Computed values

r2SCAN+rVV10 run on antipolar orthorhombic (Pbca) HfO2 co-doped with 6.25 cat.% La and 6.25 cat.% Nb, 0% biaxial strain relative to the polar phase's (001) plane, lowest-energy orientation for this phase, one Hf28La2Nb2O64 SQS cell finished: effective coordination number of La = 6.9, mean bond length of La = 2.369 Å, effective coordination number of Hf = 6.8, mean bond length of Hf = 2.136 Å, effective coordination number of Nb = 6.7, mean bond length of Nb = 2.054 Å
r2SCAN+rVV10 run on lanthanum-doped antipolar orthorhombic Pbca HfO2 with 12.5% of cation sites taken by La, 3.12% of O sites vacant for charge compensation and dopants filling consecutive adjacent cation planes normal to the polar-phase b axis, no external stress, supercell composition Hf28La4O62 finished: effective coordination number of La = 6.8, mean bond length of La = 2.395 Å, effective coordination number of Hf = 6.6, mean bond length of Hf = 2.132 Å, effective coordination number of O = 3.3, mean bond length of O = 2.144 Å
r2SCAN+rVV10 run on non-polar orthorhombic (Pbcn) HfO2 with La on 6.25% of the cation sites, compensating vacancies on 1.56% of the O sites and uncompensated vacancies on 1.56% of the O sites, stress-free, one quasi-random Hf30La2O62 cell finished: effective coordination number of La = 5.9, mean bond length of La = 2.389 Å, effective coordination number of Hf = 5.6, mean bond length of Hf = 2.078 Å, effective coordination number of O = 2.8, mean bond length of O = 2.084 Å